Computed values

Task: estimate the r²SCAN result for a substitutional silicon impurity at the hafnium site neighboring an oxygen monovacancy (SiHf–VO) in monoclinic hafnia in P2₁/c, No. 14 (on the O site with 3 Hf neighbours at a mean 2.08 Å, net spin 0 μB at charge -2 and 1 μB at charge -3, in a metastable form at charge -2) (remark: it has rearranged away from the named sites; one charge is never the lowest (negative U); the host also self-traps holes; such values missed their lab check).
Answer: emission bandwidth at 0 K for hole capture by a center of charge -3 0.41 eV

Q: What does DD-r2SCAN give for C on N's site next to a vacancy of N in beta-Si3N4 in P63/m (on the N site with 3 Si neighbours at a mean 1.73 Å and the N site with 3 Si neighbours at a mean 1.74 Å, net spin 1 μB at charge -1 and 0 μB at charge -2, in a metastable form at charge -2) (remark: the pair isn't bound at some charges; such values missed their lab check)?
A: The emission FWHM at 0 K for electron capture in charge state -1 is 0.53 eV and the emission bandwidth at 0 K for hole capture by a center of charge -2 is 0.57 eV.

Task: estimate the HISS result for a substitutional hafnium impurity at the gallium site neighboring a gallium monovacancy (HfGa–VGa) in β-gallium(III) oxide (on the Ga site with 4 O neighbours at a mean 1.84 Å and the Ga site with 4 O neighbours at a mean 1.84 Å, net spin 1 μB at charge -1 and 0 μB at charge -2, in a metastable form at charge -1) (remark: it has rearranged away from the named sites; one charge is never the lowest (negative U); such values missed their lab check).
Answer: emission FWHM at 0 K for electron capture in charge state -1 0.61 eV

Q: What does DD-r2SCAN give for C on O's site in HfZrO4 in Pc (on the O site with 2 Hf + 2 Zr neighbours at a mean 2.19 Å, net spin 1 μB at charge +3 and 0 μB at charge +2) (remark: it has rearranged away from the named sites; the host also self-traps holes; such values missed their lab check)?
A: The emission bandwidth at 0 K for hole capture by a center of charge +2 is 0.53 eV.